DFT results

silicon, Au-Cr pair (Au_Si–Crᵢ), charge +1, spin 1, about C3v symmetry, nucleus: Si with 3 Si at 2.33 Å and 1 Au at 2.36 Å, 4.95 Å from the atom with the most spin
functional: r2SCAN on HSE06 geometries
remark: may be spin-contaminated; the isotropic part lacks core polarization
A_iso(²⁹Si): 12.2 MHz
²⁹Si anisotropic hyperfine parameter b (with A∥ = a + 2b): 8.98 MHz

4H-silicon carbide, O-Ti pair (O_C–Ti_Si), 4H polytype, charge -1, spin 1/2, on the hexagonal site of C and the quasi-cubic site of Si, about Cs symmetry, nucleus: Si with 4 C at 1.84 to 1.91 Å, 3.34 Å from the atom with the most spin, mean of 2 alike
functional: PBEsol on HSE06 geometries
remark: the isotropic part lacks core polarization
A_iso(²⁹Si): -15.5 MHz
²⁹Si anisotropic hyperfine parameter b (with A∥ = a + 2b): -0.43 MHz